First-principles data

With r2SCAN meta-GGA, we obtain for Ba₄Mg₃Ga (P4/mmm, no. 123) a ⟨V_Bader⟩(Ba) of 34.7 Å³, a ⟨V_Bader⟩(Mg) of 45.2 Å³ and a ⟨V_Bader⟩(Ga) of 42.1 Å³.
With r2SCAN meta-GGA, we obtain for Li₂CdSiO₄ (Pmn2₁, no. 31) a ⟨V_Bader⟩(Li) of 3.0 Å³, a ⟨V_Bader⟩(Cd) of 16.1 Å³, a ⟨V_Bader⟩(Si) of 2.8 Å³ and a ⟨V_Bader⟩(O) of 15.6 Å³.
With r2SCAN meta-GGA, we obtain for La2Rh3Sn5 (Cmc21) a ⟨V_Bader⟩(La) of 21.6 Å³, a ⟨V_Bader⟩(Rh) of 22.1 Å³ and a ⟨V_Bader⟩(Sn) of 22.7 Å³.
With r2SCAN+rVV10, we obtain for C4H9CuNO3 (P21/c) a ⟨V_Bader⟩(N) of 11.8 Å³, a ⟨V_Bader⟩(H) of 5.6 Å³, a ⟨V_Bader⟩(Cu) of 10.8 Å³, a ⟨V_Bader⟩(C) of 7.2 Å³ and a ⟨V_Bader⟩(O) of 14.9 Å³.
With r2SCAN meta-GGA, we obtain for MgMn₂Ni₉ (P4/mmm, no. 123) a ⟨V_Bader⟩(Mg) of 4.7 Å³, a ⟨V_Bader⟩(Mn) of 10.0 Å³ and a ⟨V_Bader⟩(Ni) of 12.3 Å³.
With r2SCAN meta-GGA, we obtain for SrPt2Zn9 (I41/amd) a ⟨V_Bader⟩(Sr) of 18.5 Å³, a ⟨V_Bader⟩(Pt) of 22.3 Å³ and a ⟨V_Bader⟩(Zn) of 14.7 Å³.
With r2SCAN meta-GGA, we obtain for tricalcium tellurate (Ca₃TeO₆) (R3̄, no. 148) a ⟨V_Bader⟩(Ca) of 12.1 Å³, a ⟨V_Bader⟩(Te) of 8.3 Å³ and a ⟨V_Bader⟩(O) of 14.7 Å³.
With r2SCAN meta-GGA, we obtain for Sr₂Pt₃CuGa₄ (P4̄m2, no. 115) a ⟨V_Bader⟩(Sr) of 17.9 Å³, a ⟨V_Bader⟩(Pt) of 26.8 Å³, a ⟨V_Bader⟩(Cu) of 16.8 Å³ and a ⟨V_Bader⟩(Ga) of 15.7 Å³.